Computed values

GdTe3 [Cmcm] / r²SCAN+rVV10 / maximum sphere-projected spin moment 7.07 Bohr magnetons
Ge<sub>2</sub>K<sub>2</sub>Se<sub>5</sub> [P2<sub>1</sub>/m, monoclinic] / r²SCAN+rVV10 / effective mass of holes in the b direction 0.99 m₀ / hole effective mass at 15° from [101] 14 m₀ / hole effective mass at 15° from [10−1] 18 m₀
SSn<sub>3</sub>Te<sub>2</sub> [C2/c, monoclinic], Mössbauer signal from 119Sn nuclei / r²SCAN+rVV10 / mean IS (vs. CaSnO<sub>3</sub> or SnO<sub>2</sub>) 3.55 mm/s
Ba2Pd4Ga3Sn [P-4m2] / DFT-r2SCAN / density of states at the Fermi level with spin-orbit coupling 0.50 per eV per atom
GaMn<sub>3</sub>Zr<sub>2</sub> [R-3m, rhombohedral] / DFT-r2SCAN / bulk elastic modulus 92 GPa
Au<sub>2</sub>NiSr<sub>8</sub> [C2/m, monoclinic] / DFT-r2SCAN / C<sub>46</sub> 3.6 GPa
CoMg<sub>3</sub>Pt<sub>12</sub> [P4/mmm, tetragonal] / DFT-r2SCAN / calculated band-gap energy 0.00 eV
IrScY [C2/m, monoclinic] / DFT-r2SCAN / principal EFG component V<sub>zz</sub> at the Y site -3.18 ×10²¹ V/m² / electric field gradient asymmetry η at the yttrium nucleus 0.81 / principal EFG component V<sub>zz</sub> at the Sc site -1.53 ×10²¹ V/m² / electric field gradient asymmetry η at the scandium nucleus 0.61 / absolute value of the nuclear quadrupole coupling constant of scandium 8.15 MHz / highest pure quadrupole resonance frequency of scandium 1.68 MHz
F<sub>6</sub>NiSc [R-3, rhombohedral] / r²SCAN+U / avg. Bader charge (Ni) 1.95 e / avg. Bader charge (Sc) 2.28 e / avg. Bader charge (F) -0.71 e
Fe<sub>3</sub>Ga<sub>16</sub>Sc<sub>4</sub> [P4/mmm, tetragonal] / DFT-r2SCAN / 3d-projected electron count per Sc site in the occupied bands 2.0 / DOS-weighted average of E − E<sub>F</sub> over occupied Sc 3d states -2.26 eV / 3d-projected electron count per Fe site in the occupied bands 6.9 / DOS-weighted average of E − E<sub>F</sub> over occupied Fe 3d states -2.37 eV / 4s-projected electron count per Ga site in the occupied bands 1.1 / DOS-weighted average of E − E<sub>F</sub> over occupied Ga 4s states -6.71 eV
Ni<sub>3</sub>Sn<sub>2</sub>Sr [C2/m, monoclinic] / DFT-r2SCAN / avg. Bader charge (Sr) 1.38 e / avg. Bader charge (Ni) -0.38 e / avg. Bader charge (Sn) -0.12 e
ordered Zr<sub>0.5</sub>Ti<sub>1.5</sub>CSb [P3m1, trigonal] / DFT-r2SCAN / principal EFG component V<sub>zz</sub> at the Zr site 3.59 ×10²¹ V/m² / electric field gradient asymmetry η at the zirconium nucleus 0.00 / absolute value of the nuclear quadrupole coupling constant of zirconium 15.3 MHz / highest pure quadrupole resonance frequency of zirconium 4.59 MHz
BaLaIn [P4/nmm] / DFT-r2SCAN / E<sub>f</sub> -0.44 eV atom⁻¹
CuKO<sub>4</sub>P [Pbca, orthorhombic] / DFT-r2SCAN / conduction-band effective mass 8.60 m₀
CuLiS<sub>2</sub>Tl<sub>2</sub> [Ibam, orthorhombic] / r²SCAN+rVV10 / avg. Bader charge (Li) 0.87 e / avg. Bader charge (Tl) 0.52 e / avg. Bader charge (Cu) 0.44 e / avg. Bader charge (S) -1.18 e
Er5Si4 [Pnma] / DFT-r2SCAN / Drude plasma frequency 1.72 eV / RMS Fermi velocity 1.94 ×10⁵ m/s / ρλ 35.2 ×10⁻¹⁶ Ω m² / min. plasma freq. 1.31 eV / ħω_p (max) 1.91 eV / figure of merit ρλ along the optimal transport axis 29.8 ×10⁻¹⁶ Ω m²